Calculated properties

Hf3V3Al6C10 (P-3m1), -2.25% biaxial strain in the (0001) plane
functional: GGA-PBE
theoretical E_gap: 0.0 eV

Co3Sn3Si (Cm), +2% biaxial strain in the (001) plane
functional: LDA
theoretical E_gap: 0.0 eV

CsTiICl2 (P4/mmm)
functional: revPBE
theoretical E_gap: 0.0 eV

AgAsS2 (R-3), +2% biaxial strain in the (0001) plane, other dimensions held
functional: PBE+D4
theoretical E_gap: 1.1 eV
experiment: unstrained AgAsS2 (phase not stated): band gap 2.08 eV (295 K, indirect, polarization perpendicular to crystal axis, indirect absorption edge)